First-principles data

[r2SCAN meta-GGA] GeLi2O3 (Cmc2_1, no. 36): largest e_33 over all crystal orientations = 1.09 C m⁻², highest longitudinal piezoelectric charge constant = 11.0 pC/N, piezoelectric voltage coefficient g_33 along the direction of its maximum = 135.5 mV m/N, largest shear piezoelectric strain constant = 13.7 pC/N, hydrostatic piezoelectric coefficient d_h = 1.3 pC/N, maximum electromechanical coupling coefficient k_t² = 11.3 %